Computed values

At the r²SCAN ΔSCF on r²SCAN+rVV10 geometries level, a Cl atom (in Cl3MoO; bonded to Mo) of the adsorbed product of the step MoOCl4 → MoOCl3* + Cl* on bare Pt(111) (coverage 0.94 per nm²) (remark: not checked against measurements; the program warned about the relaxation's electronic state; the product may have lower forms) shows a Cl 2p3/2 BE shift, initial-state part (adsorbate-free surface WF added, reference: Cl bonded to Mo in gas-phase MoOCl<sub>4</sub>) of -0.53 eV. At the r²SCAN+rVV10 level, perovskite-type SrHfO<sub>3</sub> in which tin replaces 2 of the hafnium atoms in 8 formula units (a single unstressed quasi-random cell) (remark: not checked against measurements) shows an energy measured from the phase-separated perovskites 0.75 SrHfO<sub>3</sub> + 0.25 SrSnO<sub>3</sub> of -22.2 meV per formula unit. According to ωB97M-V/SMD//B3LYP-D4, the aqueous cleavage of the Si-Si bond of Si(OH)3-SiH2BH3⁻ (a cluster model of boron-doped silicon) by water (3 further explicit waters, in pure water, associative path) (remark: this method missed its lab check) has a G(reactant complex) − G(separated reactants) at 25 °C of 10.4 kJ/mol, a relative Gibbs free energy of TS1 (Si-O bond forming and 2 H transfers, 25 °C, separated reactants set to zero) of 112.4 kJ/mol, a Gibbs energy of the addition intermediate at 25 °C measured from the isolated reactants of 109.1 kJ/mol, a Gibbs free energy of TS2 (Si–Si cleavage and H transfer) relative to the separated reactants at 25 °C of 159.7 kJ/mol and a ΔG(separated reactants → product complex) at 25 °C of -99.9 kJ/mol. At the transition-state theory on rev-vdW-DF2//r²SCAN+rVV10 level, the reaction H2S → SH* + H* (dissociative adsorption) on uncovered monoclinic WO<sub>3</sub>(001) (1.08 nm² surface cell) (remark: r2SCAN+rVV10 missed its lab check on barriers) shows a log10 k<sub>ads</sub>→TS (k in s⁻¹) at 300 °C of 3.9 and a log10 k<sub>ads</sub>→TS (k in s⁻¹) at 400 °C of 5.1. According to r2SCAN, a Zn atom (bonded to 4 O; 2.71 Å from the defect) at an O vacancy with one H 3.0 Å away (charge -1; as H on metal; the missing O was bonded to 1 Ga and 2 Zn; the metals nearest to the vacant site are Ga at 1.6 Å, Zn at 1.7 Å, Zn at 2.0 Å, Zn at 3.0 Å and Zn at 3.2 Å) in amorphous 5:1:3 indium-gallium-zinc oxide (remark: such values missed their lab check; a learned potential made the glass; it may ionize in a larger cell; metals trap two of the electrons, and in HSE06 such forms are almost never as stable as charge +1) has a ⁶⁷Zn quadrupolar coupling constant C_Q of 24.6 MHz and a η (EFG) of 0.85. According to RPBE//rev-vdW-DF2, O transfer from adsorbed O<sub>3</sub> to the surface, leaving adsorbed O<sub>2</sub>, on Rh(211) already bearing 1.7 MeCp ligands per square nanometer (surface cell area 1.78 nm²) (remark: not checked against measurements; an adsorbed state may be short-lived; it may split as it lands; the layer rearranges into a lower form than its reference; the layer has a lower arrangement that the search missed) has a reaction energy relative to isolated adsorbed species, without coadsorbate interactions of -2.52 eV. At the r²SCAN-D4/SMD//B3LYP-D4 with no outer waters level, the ligand exchange [Pt(OH)<sub>4</sub>(H<sub>2</sub>O)<sub>2</sub>] + C<sub>2</sub>H<sub>2</sub>O<sub>4</sub> → [Pt(C<sub>2</sub>O<sub>4</sub>)(OH)<sub>2</sub>(H<sub>2</sub>O)<sub>2</sub>] + 2 H<sub>2</sub>O in water (ligand, in any protonation state: oxalate) (remark: not checked against measurements, and ωB97M-V/SMD's mean absolute error on binding constants is 9.3 log units) shows a log K<sub>eq</sub> at 25 °C of 14.0. At the HSE06 level, a substitutional La impurity at the Hf site paired with a substitutional Ti impurity at the Hf site in HfZrO<sub>4</sub> in Pc (polar orthorhombic phase, Hf and Zr in alternate (001) planes, charge 0, spin 1/2, about C1 symmetry, nucleus: Ti with 7 O at 1.86 to 2.40 Å, part of the defect, 2.16 Å from the atom with the most spin) (remark: transition-metal guests' couplings missed their lab check; a lower, rearranged state exists; much of the isotropic part may be the PAW potential's error; the orbital term is left out, and may be large) shows an isotropic hyperfine parameter a for ⁴⁷Ti of 3.41 MHz. At the r2SCAN level, AlN (P63mc) with C on 2.78% of the Al sites (1.3×10²¹ cm⁻³) (periodic array of neutral dopants, at the undoped r2SCAN lattice, site symmetry m, no spin-orbit coupling) (remark: not checked against measurements) shows a percentage contribution of carbon to the conduction band minimum (CBM) of 12 % and a conduction band edge spin splitting (minority minus majority) of 0.067 eV. At the rev-vdW-DF2 level, HCOOH(ads) on PhEt/Ru(10-15) (PhEt coverage 1.8 nm⁻²) (1.69 nm² cell, PhEt: ethylbenzene) (remark: this method missed its lab check on clean surfaces; an adsorbed state may be short-lived) shows an energy of adsorption (negative = exothermic) of -1.23 eV. At the rev-vdW-DF2 level, 4-layer GaS with stacking sequence AbbA-BccB-AbbA-BccB (stacking listed bottom to top, anions in uppercase) (remark: not checked against measurements; this method probably binds layers somewhat too strongly) shows an interlayer binding energy per interface of 15.89 meV Å⁻². At the HISS level, hydrogen interstitial near the heterointerface of an amorphous Al<sub>2</sub>O<sub>3</sub> film on amorphous SiO<sub>2</sub> (0.7 Å from interface 1 in a-SiO<sub>2</sub>, bonded to 1 O for q = +1 and to 2 Al for q = -1, E<sub>F</sub> at the VBM of a-Al<sub>2</sub>O<sub>3</sub>, relative to H<sub>2</sub> molecules) (remark: one site in one model; its depth differs with its charge; not checked against measurements) shows a formation energy, charge state -1 of 5.10 eV.